- Ir(111), with a quarter layer of O in fcc hollows (2×2), surface Ir atom (bonded to 9 Ir, and to I of the adsorbate; 1.2 Å below the adsorbate-free surface's top heavy atom) beside intact adsorbed SiH2I2, coverage 0.98 per nm²: r²SCAN+rVV10 (remark: at best metastable, as a reacted form is lower) shortest bond length Ir-Ir 2.71 Å, longest bond length Ir-Ir 2.74 Å, bond length Ir-I (to the adsorbate) 2.65 Å